Calculated properties

| Compound | Space group | Functional | Volume [Å³/atom] |
|---|---|---|---|
| B1 O4 V1 | I$\bar{4}$ | HSE | 14.6 |